{"compound": "the reaction Al(CH3)F2* → AlF2* + CH3* on Al-terminated D023-ZrAl3(110)", "method": "rev-vdW-DF2", "remark": "this method puts whole depositions too far uphill", "reaction energy (each species adsorbed separately) [eV]": 0.50}
{"compound": "silicon dangling bond (three oxygen neighbors) with added sulfur near the interface between SiO₂ and the polar faces of 4H-SiC", "system": "a-SiO₂, 4.6 Å from interface 1 with the Si-terminated (0001) face of 4H-SiC", "method": "TASK", "remark": "one site in one model; a lower structure may be missing; the same calculation in HSE06 missed its lab check", "transition level above valence band of 4H-SiC (0/-1) [eV]": 1.32}
{"compound": "hafnon (hafnium(IV) silicate)", "system": "Ptᵢ defect, in the energetically most favorable arrangement on its migration route", "method": "HSE06", "remark": "not checked against measurements", "relaxation volume (charge 0) [Å³]": 11.7}
{"compound": "non-crystalline Ga₂O₃", "system": "O atom (bonded to 3 Ga; 3.31 Å from the defect) at an O vacancy holding one H (charge +1; as H on metal; the missing O was bonded to 3 Ga; nearest metals Ga at 1.9 Å, Ga at 2.0 Å, Ga at 2.4 Å, Ga at 2.8 Å and Ga at 3.6 Å)", "method": "LAK on r2SCAN geometries", "remark": "such values missed their lab check; a learned potential made the glass", "quadrupole coupling C_Q of ¹⁷O [MHz]": 6.08}
{"compound": "GaAs (gallium monoarsenide)", "system": "O_As-Si_Ga complex, charge -1, spin 1/2, about Cs symmetry, nucleus: Ga with 4 As at 2.44 to 2.46 Å, 4.37 Å from the atom with the most spin, mean of 2 alike", "method": "PBEsol on HSE06 geometries", "remark": "this charge is never the stable one; not a gapped ground state in this method", "net spin on the atom (in its Voronoi cell) [electrons]": 0.013}
{"compound": "m-zirconium(IV) oxide", "system": "N_O-Si_Zr complex, charge +2, spin 1/2, on the O site with 3 Zr at a mean 2.09 Å, about C1 symmetry, nucleus: O with 1 Si at 1.71 Å and 2 Zr at 2.16 to 2.21 Å, 2.38 Å from the atom with the most spin", "method": "r2SCAN on HSE06 geometries", "remark": "in a test radical the isotropic part was over 25% off the all-electron value", "isotropic ¹⁷O hyperfine coupling a [MHz]": -25.7, "axial ¹⁷O hyperfine coupling b (A∥ = a + 2b) [MHz]": -7.43}
{"compound": "4H-carborundum", "system": "Alᵢ defect, 4H polytype, +1 charge state, defect concentration 1×10²⁰ cm⁻³, free-carrier scattering neglected", "method": "HSE06 (partly with r2SCAN force constants) + T-matrix and Boltzmann transport", "remark": "the same calculation in r2SCAN missed its lab check on dopants that give free carriers; the defect's scattering is probably a little low; from a small supercell, whose images affect the defect strongly", "mean phonon-defect scattering rate from the force-constant change alone (2 THz) [ns⁻¹]": 0.22, "mean phonon-defect scattering rate from the force-constant change alone (3 THz) [ns⁻¹]": 1.2, "mean phonon-defect scattering rate from the force-constant change alone (4 THz) [ns⁻¹]": 4.7, "mean phonon-defect scattering rate from the force-constant change alone (6 THz) [ns⁻¹]": 62, "mean phonon-defect scattering rate from the force-constant change alone (8 THz) [ns⁻¹]": 120, "mean phonon-defect scattering rate from the force-constant change alone (12 THz) [ns⁻¹]": 190}
{"compound": "a-In-Zn-O (cation ratio In:Zn = 1:1)", "system": "O atom (bonded to 1 In and 3 Zn; 2.93 Å from the defect) at an O vacancy holding one H (charge +1; as H on metal; the missing O was bonded to 1 In and 3 Zn; nearest metals Zn at 2.0 Å, In at 2.2 Å, Zn at 2.3 Å, In at 3.0 Å and Zn at 3.1 Å)", "method": "r2SCAN", "remark": "not checked against measurements; a learned potential made the glass; includes a lasting rearrangement of the glass; without the cell's charged background, about 0.2 eV higher per unit of positive charge; with the core hole its sign may differ", "initial-state O 1s binding-energy shift (relative to its element's mean in the defect-free film) [eV]": -0.09, "initial-state O 1s binding-energy shift (relative to the same atom without the defect) [eV]": 0.09}